Calculated properties

- ScPS4 (scandium thiophosphate) [P-1, no. 2]: r2SCAN+rVV10 root-mean-square displacement of Sc along one axis at 298 K 0.113 Å, root-mean-square displacement of P along one axis at 298 K 0.107 Å, root-mean-square displacement of S along one axis at 298 K 0.119 Å
- CaSiTeO6 [P312]: r²SCAN root-mean-square displacement of Ca along one axis at 298 K 0.079 Å, root-mean-square displacement of Si along one axis at 298 K 0.063 Å, root-mean-square displacement of Te along one axis at 298 K 0.056 Å, root-mean-square displacement of O along one axis at 298 K 0.074 Å
- Cs3Sb2Br9 (cesium antimony bromide) [P-3m1, no. 164]: r2SCAN+rVV10 root-mean-square displacement of Cs along one axis at 298 K 0.202 Å, root-mean-square displacement of Sb along one axis at 298 K 0.134 Å, root-mean-square displacement of Br along one axis at 298 K 0.198 Å
- Ba2AlTaO6 [Fm-3m]: r²SCAN root-mean-square displacement of Ba along one axis at 298 K 0.065 Å, root-mean-square displacement of Al along one axis at 298 K 0.064 Å, root-mean-square displacement of Ta along one axis at 298 K 0.050 Å, root-mean-square displacement of O along one axis at 298 K 0.070 Å
- BaSr2As2 [P-3m1, no. 164]: r2SCAN+rVV10 root-mean-square displacement of Ba along one axis at 298 K 0.126 Å, root-mean-square displacement of Sr along one axis at 298 K 0.122 Å, root-mean-square displacement of As along one axis at 298 K 0.118 Å
- Ca(ClO2)2 (calcium chlorite) [Ccce, no. 68]: r2SCAN+rVV10 root-mean-square displacement of Ca along one axis at 298 K 0.099 Å, root-mean-square displacement of Cl along one axis at 298 K 0.104 Å, root-mean-square displacement of O along one axis at 298 K 0.115 Å
- CoMnCrO4 [P4_122, no. 91]: r2SCAN+U root-mean-square displacement of Co along one axis at 298 K 0.055 Å, root-mean-square displacement of Mn along one axis at 298 K 0.071 Å, root-mean-square displacement of Cr along one axis at 298 K 0.059 Å, root-mean-square displacement of O along one axis at 298 K 0.069 Å
- AgScO2 [P6_3/mmc, no. 194]: r²SCAN root-mean-square displacement of Ag along one axis at 298 K 0.111 Å, root-mean-square displacement of Sc along one axis at 298 K 0.075 Å, root-mean-square displacement of O along one axis at 298 K 0.078 Å